Computed values

Task: estimate the PBEsol on r2SCAN geometries result for an extra Re atom in amorphous Ru50Ti50 (relaxed from the largest voids, mean over sites) (remark: not checked against measurements; a learned potential made the glass; other atoms move most in some hops).
Answer: solution energy at the saddle point of the lowest-barrier hop, relative to bulk Re 1.93 eV

Q: What does PBEsol on r2SCAN geometries give for an Zn atom dissolved interstitially in amorphous Ru50Ta50 (optimized from starting points in the largest free-volume pockets, avg. over sites) (remark: not checked against measurements; a learned potential made the glass; some hops end in hardly any well)?
A: The solution energy at the saddle point of the lowest-barrier hop, relative to bulk Zn is 1.53 eV.

Task: estimate the RPBE on r2SCAN geometries result for an Hf atom dissolved interstitially in amorphous W39Si23N38 (optimized from starting points in the largest free-volume pockets, avg. over sites) (remark: the same calculation in r2SCAN missed its lab check; a learned potential made the glass; the glass settled further at some sites; other atoms move most in some hops; some hops don't start from their lowest state; an estimate, as the glass settled further at some sites; single hops understate the barrier to diffusion).
Answer: solution energy at the saddle point of the lowest-barrier hop, relative to bulk Hf 0.19 eV

Task: estimate the DFT-r2SCAN result for an extra Be atom in amorphous Ni60Nb40 (relaxed from the largest voids, mean over sites) (remark: not checked against measurements; a learned potential made the glass; other atoms move most in some hops).
Answer: solution energy at the saddle point of the lowest-barrier hop, relative to bulk Be 0.78 eV

Task: estimate the DFT-r2SCAN result for an Sn atom dissolved interstitially in amorphous TaN (optimized from starting points in the largest free-volume pockets, avg. over sites) (remark: this method missed its lab check; a learned potential made the glass; the glass settled further at some sites; an estimate, as the glass settled further at some sites; single hops understate the barrier to diffusion).
Answer: solution energy at the saddle point of the lowest-barrier hop, relative to bulk Sn 4.56 eV

Task: estimate the PBEsol on r2SCAN geometries result for an extra Pt atom in amorphous TiB2 (relaxed from the largest voids, mean over sites) (remark: the same calculation in r2SCAN missed its lab check; a learned potential made the glass; the glass settled further at some sites; an estimate, as the glass settled further at some sites; single hops understate the barrier to diffusion).
Answer: solution energy at the saddle point of the lowest-barrier hop, relative to bulk Pt 1.46 eV

Q: What does RPBE on r2SCAN geometries give for an Pt atom dissolved interstitially in amorphous Ru50Ti50 (optimized from starting points in the largest free-volume pockets, avg. over sites) (remark: not checked against measurements; a learned potential made the glass)?
A: The solution energy at the saddle point of the lowest-barrier hop, relative to bulk Pt is 0.21 eV.

Q: What does DFT-r2SCAN give for an extra Nb atom in amorphous Ru46W28N26 (relaxed from the largest voids, mean over sites) (remark: this method missed its lab check; a learned potential made the glass; the glass settled further at some sites; an estimate, as the glass settled further at some sites; single hops understate the barrier to diffusion)?
A: The solution energy at the saddle point of the lowest-barrier hop, relative to bulk Nb is 0.46 eV.

Q: What does RPBE on r2SCAN geometries give for an additional vanadium atom in the amorphous Ta50C25N25 matrix (optimized from starting points in the largest free-volume pockets, avg. over sites) (remark: the same calculation in r2SCAN missed its lab check; a learned potential made the glass; an estimate, as the glass settled further at some sites; the glass settled further at some sites; single hops understate the barrier to diffusion)?
A: The solution energy at the saddle point of the lowest-barrier hop, relative to bulk V is 1.60 eV.

Task: estimate the PBEsol on r2SCAN geometries result for an Y atom dissolved interstitially in amorphous W36Si14N50 (optimized from starting points in the largest free-volume pockets, avg. over sites) (remark: the same calculation in r2SCAN missed its lab check; a learned potential made the glass; some hops don't start from their lowest state; an estimate, as the glass settled further at some sites; single hops understate the barrier to diffusion).
Answer: solution energy at the saddle point of the lowest-barrier hop, relative to bulk Y -1.25 eV

Task: estimate the DFT-r2SCAN result for an Nb atom dissolved interstitially in amorphous W39Si23N38 (optimized from starting points in the largest free-volume pockets, avg. over sites) (remark: this method missed its lab check; a learned potential made the glass; the glass settled further at some sites; other atoms move most in some hops; an estimate, as the glass settled further at some sites; single hops understate the barrier to diffusion).
Answer: solution energy at the saddle point of the lowest-barrier hop, relative to bulk Nb 0.87 eV

Task: estimate the DFT-r2SCAN result for an Sb atom dissolved interstitially in amorphous Ti42C17N41 (optimized from starting points in the largest free-volume pockets, avg. over sites) (remark: this method missed its lab check; a learned potential made the glass; an estimate, as the glass settled further at some sites; some hops end in hardly any well; single hops understate the barrier to diffusion).
Answer: solution energy at the saddle point of the lowest-barrier hop, relative to bulk Sb 3.57 eV